Simulation summary

- amorphous InGaZnO₄ quenched at 3 K/ps, O atom (bonded to 1 In, 1 Ga and 1 Zn; 2.99 Å from the defect) at an O vacancy (charge 0; the missing O was bonded to 2 In, 1 Ga and 1 Zn; nearest metals Ga at 1.5 Å, Zn at 1.8 Å, In at 2.0 Å, In at 2.5 Å and Zn at 3.3 Å): r2SCAN meta-GGA (remark: not checked against measurements; a learned potential made the glass; with the core hole its sign may differ) initial-state O 1s binding-energy shift (relative to its element's mean in the defect-free film) -0.17 eV, initial-state O 1s binding-energy shift (relative to the same atom without the defect) 0.05 eV
- amorphous SiO₂ with 4.1 Si-CH₃ groups/nm², C atom (in C4F5; bonded to 3 C) of reacted hexafluorobutadiene (split into C5H3F5 (with CH3 from the slab, with no bond to the surface) and F (on Si)), 0.69 nm⁻² coverage: r2SCAN on r2SCAN+rVV10 geometries (remark: one small patch, and a learned potential made the glass; other products may be lower) Bader charge of C (ground state) 0.03 e, Bader charge of C (with the core hole, counting its charge) -1.10 e, adsorbate's gain of Bader electrons with the core hole (which overstates the charge transfer) 0.20